Simulation summary

amorphous As29Ge10Se61 / HSE06 (remark: a learned potential made the glass) / calculated E_g (without band tails) 2.286 eV